At the WC level, a two-dimensional crystal of ordered GaSe₀.₂₅S₀.₇₅ (remark: doubtful: it includes the strain energy of another functional's geometry) shows a mixing energy relative to isostructural GaSe and GaS sheets of 5.446 meV per atom.